compound & symmetry & case & theory & heat of formation [eV per atom] & experiment \\
\hline
CaH(BH4) & Pmn21 & - & r²SCAN & -0.42 & - \\
V2BeB3 & P63/mmc & - & r²SCAN & -0.66 & - \\
Ca2Fe2O5 & Pbam & - & r2SCAN+U & -2.41 & Ca2Fe2O5 (Pnma): formation enthalpy -2133.8 kJ/mol (298 K) \\
Cu4Mn3O8 & I4/mmm & - & r2SCAN+U & -1.28 & - \\
orthorhombic CaC2 & No. 63 & - & r²SCAN & -0.08 & CaC2 (C11, I4/mmm): formation enthalpy -59.8 kJ/mol (298 K) \\
Li2NpTe2 & I4/mmm & - & GGA-PBE & -0.74 & - \\
trigonal FePtOsO6 & No. 149 & - & r2SCAN+U & -1.11 & - \\
K2InBi & Ibca & - & r²SCAN & -0.38 & - \\
LaBi2O4Cl & P4/mmm & - & r²SCAN & -2.18 & - \\
cubic TiFeOsSi & No. 216 & - & r²SCAN & -0.59 & - \\
tetragonal BeB2Se4 & No. 121 & - & r²SCAN & -0.31 & - \\
Cs2BiCl6 & P-3m1 & - & r²SCAN & -1.59 & - \\
triclinic Si3H(NH2)NCl7 & No. 1 & - & r2SCAN+rVV10 & -1.14 & - \\
reidite (ZrSiO4) & No. 88 & - & r²SCAN & -3.35 & ZrSiO4 (phase not stated): formation enthalpy -484 kcal/mol, or -3.5 eV/atom (298 K) \\
ScPtBe & P63/mmc & no spin & r²SCAN & -0.88 & - \\
EuBrF & Pnma & - & r²SCAN & -3.23 & - \\
RbIn(CO3)2 & R-3m & - & r2SCAN+rVV10 & -1.74 & - \\
cubic CsFeTiO4 & No. 216 & - & r2SCAN+U+rVV10 & -2.38 & - \\
PbFCl-type EuIF & - & - & r²SCAN & -3.04 & - \\
orthorhombic KAuSb & No. 63 & - & r²SCAN & -0.51 & - \\
LiNbO3-type FeScO3 & No. 161 & - & r²SCAN & -2.74 & - \\
CsFeGe2O6 & P1 & - & r2SCAN+U & -1.88 & - \\
LiFeS2 & Pna21 & - & r2SCAN+rVV10 & -0.93 & - \\
triclinic P5N5Cl10 & No. 1 & - & r2SCAN+D4 & -0.76 & P4N4Cl8 (phase not stated): formation enthalpy -259.2 kcal/mol (relative to white phosphorus) \\